zb-Al$_{0.75}$Sc$_{0.25}$N with 6.25% of the cations replaced by Zn and 2.08% of the N sites left vacant for charge compensation, stress-free, Al$_{33}$Sc$_{12}$Zn$_{3}$N$_{47}$ SQS supercell, one configuration; HSE06 on r2SCAN+rVV10 geometries (remark: not checked against measurements); ΔE$_{VBM}$ with respect to the wurtzite phase (aligned at anion sites) 0.00 eV; ΔE$_{c}$ relative to wurtzite (anion-aligned) -1.21 eV
reaction intermediate of Co(CH$_{2}$CHCH$_{2}$)(CO)$_{2}$ + H$_{2}$ → CoH$_{2}$(CH$_{2}$CHCH$_{2}$)(CO)$_{2}$ (oxidative addition, gas phase), singlet, with both the reactant and the product bonds; PBE0-D3(BJ)//ωB97X-D3(BJ) (remark: not checked against measurements); ΔH_298 with respect to the isolated reactants 0.3 kJ/mol
iodine adatom on the (110) face of NiAl with both aluminum and nickel in the terminating layer; detailed balance with unit sticking on rev-vdW-DF2 (remark: this method missed its lab check on binding energies); log10 of the desorption rate constant in s⁻¹ at 200 °C -14.8; log10 of the desorption rate constant in s⁻¹ at 300 °C -9.8; log10 of the desorption rate constant in s⁻¹ at 400 °C -6.3
antipolar orthorhombic (Pbca) HfO2 with Nd on 18.8% of the cation sites and compensating vacancies on 4.69% of the O sites, stress-free, one quasi-random Hf26Nd6O61 cell; DFT-PBEsol (remark: not checked against measurements; the antipolar phase is strongly distorted); minimum pseudocubic lattice parameter 5.118 Å; intermediate pseudocubic lattice constant 5.156 Å; longest pseudocubic lattice parameter 5.238 Å
Cu (copper) (Fm$\bar{3}$m, #225), interstitial-substitutional B-S pair (S on the Cu site), 108-site cell, 3.45 Å separation, no common host neighbours, B with 6 Cu neighbours; PBEsol on rescaled r2SCAN geometries (remark: not checked against measurements; the lone B has another site of nearly the same energy); E$_{bind}$ (> 0 attractive, < 0 repulsive) -0.003 eV
amorphous In-Ga-Zn oxide (In:Ga:Zn = 3:1:2), O atom (bonded to 3 In and 1 Zn; to 4 In without the defect; 3.77 Å from the defect) at an O vacancy holding one H (charge +1; as H on metal; the missing O was bonded to 2 In and 2 Zn; nearest metals Zn at 1.8 Å, In at 2.1 Å, In at 2.5 Å, Zn at 2.6 Å and In at 3.1 Å); HSE06 on r2SCAN geometries (remark: such values missed their lab check; a learned potential made the glass); ¹⁷O quadrupole coupling constant (C_Q) 4.50 MHz
gas-phase TS for protolytic formation of SiH$_{3}$Cl from SiH$_{3}$N(CH$_{3}$)$_{2}$ and HCl with release of HN(CH$_{3}$)$_{2}$, singlet pathway; ωB97X-D3(BJ); breaking Si–N bond length 1.82 Å; bond order (Mayer) of the Si–N bond undergoing cleavage 0.85; breaking H–Cl bond length 1.73 Å; bond order (Mayer) of the H–Cl bond undergoing cleavage 0.47; Si···Cl separation in the nascent bond 3.18 Å; Mayer bond order of the incipient Si···Cl bond 0.14
baddeleyite-type hafnia, Ta interstitial ($\mathrm{Ta_{i}}$), total magnetic moment 1 μB for q = 0 and 0 μB for q = -1; DFT-HSE06; ε(-/0) − E$_{v}$ 5.03 eV; E$_{c}$ − ε(-/0) 0.69 eV
CuAu-I ordered InGaAs$_{2}$ (P$\bar{4}$m2, #115), Pt-on-Ga substitution ($\mathrm{Pt_{Ga}}$), total magnetic moment 1 μB for q = 0 and 0 μB for q = -1; DD-r2SCAN + one-dimensional multiphonon theory with HSE06 coupling (remark: other routes probably dominate; such values missed their lab check badly, and real capture can be far faster); direct NMP electron capture cross section, 300 K, charge state 0 3.5e-21 cm²
Ti(C5H5)Cl3(ad) + Al(CH$_{3}$)$_{2}$Cl(ad) → Ti(C5H5)Cl2(ad) + Al(CH$_{3}$)$_{2}$Cl$_{2}$(ad) on Al$_{3}$Ti(110) (Al-terminated); harmonic transition-state theory on r2SCAN+rVV10//rev-vdW-DF2 (remark: the same calculation in rev-vdW-DF2 missed its lab check on barriers; may include the slab's own magnetism; an adsorbate has partly split; only an estimate, as no saddle converged); common logarithm of the rate constant of the forward reaction in s⁻¹ per site, at 200 °C and unit coverages 13.0; common logarithm of the rate constant of the forward reaction in s⁻¹ per site, at 300 °C and unit coverages 12.6; common logarithm of the rate constant of the forward reaction in s⁻¹ per site, at 400 °C and unit coverages 12.3
Al on N's site in a stack of monoclinic ZrO2(010) between TiN(001) electrodes with 5.5 more O per nm², 2.0 Å from the electrode's outer plane at interface 1, at a site bonded to 5 Ti, 9.2×10¹³ per cm²; DFT-r2SCAN (remark: one site in one model; the defect moves or rebonds away from this site; includes another atom's leaving its site; not checked against measurements); formation energy at the electrode's Fermi level (against fcc Al and N2 molecules) -2.52 eV
ZnInGaO$_{4}$ (indium gallium zinc oxide) (R3m, #160), As-on-Ga substitution ($\mathrm{As_{Ga}}$), charge-neutral defect, ordered configuration, averaged over crystal directions; PBEsol (partly with r2SCAN force constants) + T-matrix and Boltzmann transport (remark: the same calculation in r2SCAN missed its lab check; the real, disordered material conducts heat much less well); 300 K lattice thermal conductivity at a defect density of 1E17 cm-3 23.2 W m-1 K-1; k$_{L}$ (300 K, defect conc. 1e18 cm⁻³) 23.1 W m-1 K-1; lattice thermal conductivity at 300 K for a defect concentration of 1 × 10¹⁹ cm⁻³ 21.9 W m-1 K-1; κ$_{L}$ at 300 K with 1 × 10²⁰ defects/cm³ 17.3 W m-1 K-1; κ$_{lat}$(300 K) at a defect concentration of 1×10²¹ cm⁻³ 9.54 W m-1 K-1
aqueous Si-Cl hydrolysis on post-halogen-etch Si (Si(SiH$_{3}$)$_{3}$-Cl cluster) with H$_{3}$O⁺ as the acid, microsolvated by 3 extra waters, 1 mol/L etchant, associative route; PBE0-D3(BJ)/SMD//B3LYP-D4 (remark: this method missed its lab check; probably too high, as the hydronium must stay beside the bond); G$_{rel}$ of the reactant complex (RC) at 25 °C, with the infinitely separated reactants set to zero 31.6 kJ/mol; ΔG$_{IM}$ relative to the sum of the isolated reactants (adduct intermediate, T = 25 °C) 65.2 kJ/mol; Gibbs free energy of TS2 (Si–Cl bond cleavage with H transfer) relative to the separated reactants at 25 °C 79.7 kJ/mol; G(product complex) − G(separated reactants) at 25 °C 56.0 kJ/mol
amorphous indium gallium zinc oxide with an atomic ratio of In:Ga:Zn = 10:1:1, In atom (bonded to 6 O; 3.62 Å from the defect) at interstitial H (charge -1; as a hydroxyl; nearest metals In at 2.6 Å, Ga at 2.7 Å, In at 2.7 Å, In at 3.1 Å and Zn at 3.2 Å); DFT-r2SCAN (remark: not checked against measurements; a learned potential made the glass; metals trap two of the electrons, and in HSE06 such forms are almost never as stable as charge +1; includes a lasting rearrangement of the glass; without the cell's charged background, about 0.2 eV higher per unit of positive charge; with the core hole its sign may differ); In 1s BE shift (initial state only) vs. mean In BE of the defect-free film -0.27 eV; ΔE$_{B}$(In 1s, initial state) with respect to the same site in the defect-free cell -0.13 eV
unsupported (100) thin film of fluorite-structured CeO$_{2}$ (Fm-3m) with 5 cation layers, bare surfaces; one-shot HSE06 on r2SCAN+rVV10 orbitals and geometries (remark: not checked against measurements; one-shot gaps come out too wide in this compound; the k-mesh can miss a band edge); electron affinity χ (two-surface average) 3.58 eV; calculated band gap (counting any surface states) 4.18 eV
native oxide of molybdenum, modeled as amorphous MoO$_{3}$ with 4.1 OH per nm², reaction [C4H9S]* + Hf(NMe2)4 → NMe2* + [C4H9S]Hf(NMe2)3 (Hf(NMe2)4 = tetrakis(dimethylamido)hafnium) at a full inhibitor layer of butanethiol (bound by BuSH + OH* → C4H9S* + H2O; 4.1 per nm²), less one molecule per cell,, cell footprint 1.46 nm², gas pressure set to 10 Pa; transition-state theory on HSE06-D3(BJ)//r2SCAN+rVV10 (remark: not checked against measurements; in the adsorbed product the ligand only bridges to the surface; no saddle was found; one patch of a glass that a learned potential made; the products lie above the transition state; with estimated vibrations); log10(r$_{net}$ / s⁻¹) per site at 150 °C, competing reactions neglected -8.9; log10(r$_{net}$ / s⁻¹) per site at 250 °C, competing reactions neglected -6.6; log10(r$_{net}$ / s⁻¹) per site at 350 °C, competing reactions neglected -5.0